orthorhombic Ti5Cu6Al [Immm], (010)-plane biaxial strain: +1.6% / EAM (force field) (remark: doubtful: it relaxed to a cell whose proportions differ from the given one's by over 8%) / volume per atom 14.7 Å³/atom
rhombohedral SrGeF [R-3m] / HSEsol / volume per atom 20.3 Å³/atom
Al5Sn2 [C2/m] / PET-OMAD-S (machine-learned potential) / volume per atom 19.8 Å³/atom
tetragonal LuFeSi [P4/nmm] / GAM / volume per atom 16.3 Å³/atom
Sr2AsBr [R-3m] / SevenNet-l3i5 (machine-learned potential) / volume per atom 33.7 Å³/atom
rhombohedral Fe3Sn2 [R-3m], external pressure of 4.5 GPa / GGA-PBEsol / volume per atom 14.9 Å³/atom
tetragonal MnFe4Al3 [P4/mmm], uniaxial [001] strain of -1% / r²SCAN (remark: doubtful: it relaxed to a cell whose proportions differ from the given one's by over 8%) / volume per atom 12.7 Å³/atom
cubic AsTe [Fm-3m], uniaxial [001] strain of -0.5% / HSE / volume per atom 25.1 Å³/atom